DFT results

GdGeSc [No. 139], (100) face, 6.3 Å thick film; HSE12s; electron work function: 3.60 eV
Hf3Se4 [No. 12], (110) face, 13.7 Å thick film; r2SCAN+SOC; electron work function: 4.14 eV
N6RuTi3Zr2 [No. 12], (010) face, 9.2 Å thick film; r2SCAN+D3(BJ); electron work function: 2.99 eV
BaGePd2 [No. 166], (11-20) face, 4.4 Å thick film; r2SCAN meta-GGA; electron work function: 3.33 eV
ScNiSi3 [Cmmm], (100) surface, 5.7 Å film; r2SCAN+rVV10; electron work function: 4.70 eV
PPtRu, (110) film, around 8 angstroms thick, outermost platinum swapped out for nickel; HSE06 hybrid DFT; electron work function: 4.72 eV
BaAl2Ge2 [I4/mmm], (101) surface, 8.1 Å film; DFT (PBEsol); electron work function: 3.95 eV
Au3In2Pd2, (100) film, thickness: approx. 9 Å, indexing: ordered cell, substitution: Cu for outermost Pd; r2SCAN meta-GGA (remark: doubtful); electron work function: 4.67 eV
RuAl2 [I4/mmm], (001) surface, 8.4 Å film; HSE06 hybrid DFT; electron work function: 2.87 eV
Ge3Nb4W [No. 140], (100) face, 10.0 Å thick film; r2SCAN+SOC; electron work function: 4.24 eV
W2Mo3S2Se8, Ta substituting for W (next to 6 Se) in a sheet, 16.7% Ta; mTASK; electron work function: 5.36 eV
IrNb2S6 [No. 12], sheet, 1-layer-thick film; r2SCAN+D3(BJ) (remark: doubtful); electron work function: 5.07 eV
TiV3 [No. 129], (100) face, 4.5 Å thick film; DFT-LDA; electron work function: 3.81 eV
CsCO3 [R-3c], (11-20) surface, 11.9 Å film; r2SCAN meta-GGA; electron work function: 6.11 eV
C2TiZr2 [No. 12], (010) face, 7.0 Å thick film; DFT-LDA; electron work function: 3.47 eV
As2GaY6, (10-10) film, thickness: approx. 14 Å, indexing: ordered cell, substitution: Sc for outermost Y; HSE06 hybrid DFT; electron work function: 2.89 eV
Nb2Se [C2/m], (100) surface, 20.8 Å film; MS0; electron work function: 3.86 eV
BaIn2Y [No. 123], (110) face, 5.5 Å thick film; r2SCAN meta-GGA; electron work function: 2.95 eV
CoTi [No. 63], (001) face, 4.0 Å thick film; r2SCAN+rVV10; electron work function: 4.15 eV
In6Sn7 [No. 166], (10-11) face, 10.9 Å thick film; WC (remark: doubtful: the cells may differ in a second way, such as a distortion that only some of them made, so their differences needn't come from the stated change); electron work function: 3.96 eV
AgAu5Sc6 [No. 65], (010) face, 21.5 Å thick film; HSEsol; electron work function: 3.75 eV
InRhSrZn [No. 160], (11-20) face, 6.6 Å thick film; optPBE-vdW; electron work function: 3.59 eV
Ni4Ru [No. 87], (110) face, 4.0 Å thick film; HSE06 hybrid DFT; electron work function: 4.69 eV
Ca2Mg6Y [No. 191], (11-20) face, 13.6 Å thick film; HSEsol; electron work function: 3.63 eV